Computed values

r2SCAN+SOC run on Ga8As3Sb5 (space group P1, triclinic), Bi(Sb) (site 5 of 5), sublattice concentration 1/10 finished: density of states within about 0.4 eV of the Fermi energy = 0.033 states/eV per atom
GGA-PBEsol run on ilmenite-type MgGeO3 (space group R-3), Ti substituting for Ge, 1 in 8 finished: substitutional energy = -3.77 eV
PET-OMat-S (machine-learned potential) run on TaAu3SeS3 (space group R3m, rhombohedral) finished: formation energy per atom = -0.36 eV atom⁻¹
HSE06 hybrid DFT run on NbSc2LiN4 (space group Fmm2, orthorhombic), O(N) (next to 1 Li, 1 Nb and 4 Sc), sublattice concentration 1/16 (remark: doubtful: the k-mesh, or the interpolation on it, may be too coarse) finished: calculated largest eigenvalue gap in the neighborhood of the Fermi level = 1.361 eV
r2SCAN meta-GGA run on VAu6Ag (space group P4/mmm), neutral Au vacancy (next to 8 Au and 4 V), 32-atom cell, from the pure elements finished: E_form = 0.88 eV
r2SCAN meta-GGA run on CuIn2AsTe2 (space group I-4m2), neutral Te-on-As antisite, 30-atom cell finished: calculated electronic gap between occupied and empty levels = 0.000 eV
HSE06 hybrid DFT run on α-PbCl2-type MnF2, neutral V(F) (3-fold site), 24-site supercell, μ_Mn at the Mn-rich limit (remark: not the ground state; doubtful: it includes the strain energy of another functional's geometry) finished: E_form = 1.35 eV
HSE12s+SOC run on MoWGe2Si2(110) (space group P4/mmm, tetragonal), 6.9-Å-thick slab finished: workfunction = 4.39 eV
HSE06 hybrid DFT run on orthorhombic perovskite VLaO3(100), 11.0-Å-thick slab (remark: not the ground state; doubtful: it includes the strain energy of another functional's geometry) finished: surface energy per unit area = 1.26 J/m2
GFN1-xTB (tight binding) run on GeSi5 (space group Cc, monoclinic), B(Si) (site 3 of 5), sublattice concentration 1/60 finished: calculated largest eigenvalue gap in the neighborhood of the Fermi level = 0.417 eV, calculated electronic gap between occupied and empty levels = 0.000 eV
SevenNet-0 (machine-learned potential) run on HfLa2SrO6 (space group R3, rhombohedral), S(O) (next to 1 Hf, 2 La and 1 Sr), sublattice concentration 1/18 finished: substitutional energy = 3.15 eV
r2SCAN meta-GGA run on CuSn2 (space group Fm-3m) finished: atomic volume = 22.1 Å^3/atom